Task: estimate the DFT-PBEsol result for Ag9Pt (P4/mmm, no. 123).
Answer: K0 131 GPa